{"compound": "amorphous La2Si2O7 network", "system": "reaction Si-O + H2S → Si-SH + H-O of one molecule with one Si-O bond, for one 1.61 Å Si–O bond chosen for a low-energy transition state, attacked Si bonded to 4 O, leaving O bonded to 1 Si and 2 La at 99° and 109° to that bond", "method": "rev-vdW-DF2 on r2SCAN+rVV10 geometries", "remark": "barely checked against measurements; a learned potential made the glass; other bonds change too; probably about 0.2 eV too low, to judge by coupled cluster on molecules; the search is unsure in glasses with a metal; includes the molecule's move from another atom, where it may react more easily; the attacked bond doesn't fully break", "activation barrier ΔE‡ referenced to the molecule's most stable precursor state at the bond [eV]": 0.50}
{"compound": "hexagonal lanthanum oxide", "space_group": "P-3m1", "system": "Cr_La, charge -2, spin 5/2, about C1 symmetry, nucleus: O with 3 La at 2.35 to 2.36 Å and 1 Cr at 2.63 Å, 2.63 Å from the atom with the most spin", "method": "r2SCAN on HSE06 geometries", "remark": "this charge is never the stable one; the ground state is unsure; in a test radical the isotropic part was over 25% off the all-electron value", "isotropic ¹⁷O HFCC [MHz]": -5.38, "A_dip(¹⁷O) (A∥ = A_iso + 2A_dip) [MHz]": -0.34}
{"compound": "aqueous-phase Si–Sb bond cleavage of Si(OH)3–SbH2 by the HF2⁻ anion (cluster model of Si doped with Sb)", "system": "3 added explicit waters, c(etchant) = 1 mol/L, along the associative path", "method": "ωB97M-V/C-PCM//B3LYP-D4", "remark": "this method missed its lab check", "free energy of the pre-reaction complex with respect to the isolated reactants at 25 °C [kJ/mol]": 6.1, "free energy of the Si–F bond-forming transition state TS1 relative to the isolated reactants at 25 °C [kJ/mol]": 51.0, "G_rel of the 1st intermediate (adduct, T = 25 °C, referenced to separated reactants) [kJ/mol]": 29.6, "Gibbs energy of the 2nd intermediate with respect to the infinitely separated reactants at 25 °C (bond ruptured, new group attached to the centre) [kJ/mol]": -21.9, "Gibbs energy ΔG of transition state 3 (hydrogen transfer step) with respect to infinitely separated reactants at 25 °C [kJ/mol]": -0.1, "ΔGPC relative to isolated reactants (T = 25 °C) [kJ/mol]": -86.2}
{"compound": "α-cristobalite SiO2(101) with 4.9 single silanols per nm²", "system": "reaction O-ZnMe* + O3 → O-Zn(OOOMe)* (oxidant's insertion; following O-H* + ZnMe2 → O-ZnMe* + CH4; the grafted Zn is bonded to one O of the surface), 1.63 nm² cell", "method": "HSE06-D3(BJ)//r2SCAN+rVV10", "remark": "not checked against measurements; a spin crossing wasn't calculated; its electronic state is in doubt; one determinant describes ozone poorly; the surface has already gained unpaired spins", "activation barrier relative to the adsorbed state [eV]": 0.18, "overall kinetic barrier (largest cumulative energy climb between any state and a later one) [eV]": 0.18}
{"compound": "formation of IrH(CH3)Cl(CO)2 from IrCl(CO)2 and CH4 by gas-phase oxidative addition", "method": "ωB97X-D3(BJ)", "entropy of the singlet transition state relative to the separated reactants at 298 K and 1 bar [J/(mol K)]": -137.4, "ZPE contribution to ΔH‡ relative to the separated reactants on the singlet surface [kJ/mol]": -2.5}
{"compound": "bare Si(001)-2×1", "system": "band of the Si-Si stretch of SiH3 bonded to Si (mixed with the motion of the slab's own bonds; one mode per cell) at the reacting site after the step SiH4(g) → SiH3* + H* (at the two atoms of one dimer (bare Si and bare Si)), lateral cell size 2.4 nm²", "method": "DFT (PBEsol)", "remark": "not checked against measurements; the product may have lower forms", "absolute IR intensity A per cell (E-field perpendicular to the surface) [km/mol]": 0.3}
{"compound": "the gas-phase dissociative ionization e⁻ + AsMe2(SiMe3) → AsMe(SiMe3) + CH3⁺ + 2 e⁻", "method": "CCSD(T)//ωB97X-D3(BJ)", "remark": "not checked against measurements", "thermochemical threshold at 0 K [eV]": 12.48}
{"compound": "zinc blende GaN with Cr on 4.17% of the cation sites", "system": "stress-free, one quasi-random Ga46Cr2N48 cell", "method": "DFT (r2SCAN)", "remark": "the same calculation in HSE06 missed its lab check", "calculated band-gap energy (counting any defect levels) [eV]": 0.3}
{"compound": "a-InGaZnO4 model prepared by cooling at 270 K/ps", "system": "O atom (neighbours Ga at 1.92 Å (which has 4 O), Zn at 1.96 Å (4 O), Zn at 2.07 Å (4 O), Zn at 2.08 Å (4 O); 2.9 Å from the defect) at an O vacancy (charge +2; the missing O was bonded to 2 In and 2 Zn; nearest metals In at 2.4 Å, Zn at 2.4 Å, In at 2.4 Å, Zn at 2.5 Å and Zn at 3.2 Å)", "method": "LAK with a full core hole on r2SCAN geometries", "remark": "such values missed their lab check; a learned potential made the glass", "defect-induced shift of the same atom's O K-edge onset [eV]": 0.29, "shift of the intensity-weighted mean energy of the O K-edge absorption vs. the same atom with the defect absent [eV]": -0.19}
{"compound": "wurtzite AlN", "space_group": "P63mc", "system": "Ni on Al's site, charge +1, spin 1, about C3v symmetry, nucleus: Al with 4 N at 1.87 to 1.94 Å, 3.13 Å from the atom with the most spin, mean of 3 alike", "method": "r2SCAN on HSE06 geometries", "remark": "may be spin-contaminated", "²⁷Al CQ [MHz]": 4.81, "∫(ρ↑ − ρ↓) dV over the atom's Voronoi cell [electrons]": 0.004}
{"compound": "Al2SbAs", "space_group": "P-4m2", "system": "Sn on Sb's site, an ordered alloy, in the growth that favours it most, with chemical potentials relative to the elements of 0 eV for Sn and -0.48 eV for Sb", "method": "r2SCAN+rVV10 with HSE06 band edges", "remark": "not converged with the cell's size; not checked against measurements", "E_f(q = +1, EF = E_VBM) [eV]": 0.92}
{"compound": "cubic diamond (carbon)", "system": "Ge_C-V_C associate, charge 0, spin 1, about D3d symmetry, nucleus: C with 4 C at 1.51 to 1.56 Å, 1.51 Å from the atom with the most spin, mean of 12 alike", "method": "r2SCAN on HSE06 geometries", "remark": "in a test radical the isotropic part was over 25% off the all-electron value", "isotropic HFCC for ¹³C [MHz]": -3.30, "b(¹³C) (where A∥ = a + 2b) [MHz]": 0.86}
{"compound": "antipolar orthorhombic (Pbca) ZrO2 with Nd on 6.25% of the cation sites and compensating vacancies on 1.56% of the O sites", "system": "clamped to the polar phase's (111) plane at -2% biaxial strain, in its own lowest orientation, one quasi-random Zr30Nd2O63 cell", "method": "DFT (r2SCAN)", "remark": "not checked against measurements", "smallest of the three pseudocubic lattice parameters [angstrom]": 5.037, "intermediate edge length of the pseudocubic cell [angstrom]": 5.098, "largest pseudocubic lattice parameter [angstrom]": 5.258}
{"compound": "excess chlorine atom in a-Al60Ti40", "system": "in one cell, at the most stable site, with nearby atoms Ti 2.31, Ti 2.36, Ti 2.40, Ti 2.43, Al 2.57 Å away, without zero-point energy", "method": "RPBE on rescaled r2SCAN geometries", "remark": "not checked against measurements; the glass itself settled at a site, which makes this unsure; a most stable site has a host atom moved to another place, and a lower one may have been missed; a learned potential made the glass", "lowest site solution energy per atom referenced to gaseous Cl2 [eV]": -0.35}
{"compound": "added B atom in a-Ru50Zr50", "system": "largest interstitial voids as initial sites, relaxed, arithmetic mean over sites", "method": "DFT (r2SCAN)", "remark": "a learned potential made the glass", "B Bader charge at the local minimum [e]": -0.97, "V_Bader(B) at the energy minimum [Å3]": 11.5, "on-site magnetic moment of boron in its relaxed configuration [μ_B]": 0, "distance from B to its nearest neighbor at rest [angstrom]": 2.10}
{"compound": "gas-phase WH3Cl2···BH3 adduct formed prior to ligand exchange to WH4Cl and BH2Cl", "system": "S = 1/2", "method": "ωB97X-D3(BJ)", "remark": "a structure keeps a stray imaginary mode", "distance between the W and Cl atoms whose bond is broken in the reaction [angstrom]": 2.26, "tungsten-chlorine bond order from Mayer analysis for the bond that the reaction breaks": 1.17, "distance between the B and H atoms whose bond is broken in the reaction [angstrom]": 1.29, "boron-hydrogen bond order from Mayer analysis for the bond that the reaction breaks": 0.58, "r(W–H) for the bond made in the reaction [angstrom]": 1.91, "Mayer bond index of the W-H bond that the reaction creates": 0.37}
{"compound": "the reaction Si3H8* → SiH3SiHSiH3* + H* on Si-terminated MnP-type RhSi(011) (axes b < a < c) precovered with 8.8 Cl per nm²", "system": "1.58 nm² cell", "method": "optB88-vdW//rev-vdW-DF2", "remark": "the same calculation in rev-vdW-DF2 missed its lab check on clean surfaces' barriers; an adsorbed state may be short-lived; the barrier may be far too high, as the path may not begin at the reactant's lowest pose; the layer rearranges into a higher form than its reference, and a lower one may exist; the barrier may be too low, as DFT didn't follow the whole path", "Ea,rev (from separately adsorbed products) [eV]": 1.71}
{"compound": "4H-silicon carbide", "system": "Ge_Si-V_C associate, hk pair with h on the Si sublattice and k on the C sublattice, net magnetic moment 1 μB when the charge is -1 and 0 μB when it is -2", "method": "DD-r2SCAN", "remark": "such values missed their lab check", "vertical optical transition energy for electron ionization at q = -2 [eV]": 1.22, "Eem for hole capture at q = -2 (vertical, if radiative) [eV]": 2.28}
{"compound": "H interstitial near the SiO2/4H-SiC(11-20) interface", "system": "site in a-SiO2 at 4.3 Å from interface no. 1, bound to 1 O in the +1 state and to 1 Si in the -1 state", "method": "TASK", "remark": "one site in one model; a metastable level in HSE06; its rebonding leaves an atom further out short of a bond; the H stays a proton, with its electrons on the stack's own atoms; not converged with the cell's size; the same calculation in HSE06 missed its lab check", "(+1/0) charge transition level above the VBM of 4H-SiC [eV]": 2.47}
{"compound": "P on Si's site near the interface of Si2N2O on Si(001)", "system": "3.5 Å into the Si from interface 1", "method": "DFT (r2SCAN)", "remark": "one site in one model; shallow levels aren't counted; includes a wider rearrangement of the stack", "defect charge stable across the Si bandgap [e]": 1}
{"compound": "amorphous oxide with a metal composition of In:Ga:Zn = 1:1:4", "system": "O atom (neighbours Zn at 1.93 Å (which has 4 O), Zn at 1.97 Å (4 O), Zn at 2.01 Å (5 O), Zn at 2.01 Å (4 O)), sample 5, generated by quenching, no defect introduced, smeared by 1 eV, energy axis anchored to the peak position measured for ZnO", "method": "r2SCAN with a full core hole", "remark": "not checked against measurements; a learned potential made the glass", "O K-edge σ_abs at peak 1 of 3 [Mb]": 0.76, "maximum cross-section σ_max of O K-edge absorption peak 2 of 3 [Mb]": 0.78, "oxygen K-edge X-ray absorption cross section at peak 3 of 3 [Mb]": 0.79}
{"compound": "H diffusion along the coincidence interface of Rh(111) with TiN(001)", "system": "near-coincidence 16:11 cell, rotated through 4.3°, TiN layer under 2.4% and -0.8% in-plane strain", "method": "DFT (r2SCAN)", "remark": "this method missed its lab check; an idealized interface", "interstitial H Em ∥ [-101] [eV]": 0.26, "interstitial H Em ∥ [1-21] [eV]": 0.26}
{"compound": "restructured amorphous Si3N4 surface with F and NH, F-substituted at 3.4 N per nm² (3 F per N)", "system": "lateral cell area of 1.16 nm²", "method": "r2SCAN+rVV10", "remark": "a rebuilt layer, which a real surface needn't reach; one patch of a glass that a learned potential made", "conduction band minimum of the slab's upper half relative to vacuum [eV]": -2.02}
{"compound": "a-GaZnO (Ga:Zn = 2:1)", "system": "O atom (bonded to 2 Ga and 1 Zn; 3.51 Å from the defect) at interstitial H (charge -1; as a hydroxyl; nearest metals Ga at 2.5 Å, Ga at 2.5 Å, Ga at 2.6 Å, Ga at 3.0 Å and Ga at 3.1 Å)", "method": "DFT (r2SCAN)", "remark": "such values missed their lab check; a learned potential made the glass; metals trap two of the electrons; includes a lasting rearrangement of the glass", "¹⁷O quadrupole coupling C_Q (eQV_zz/h) [MHz]": 5.92, "asymmetry ηQ of the quadrupole coupling tensor": 0.26}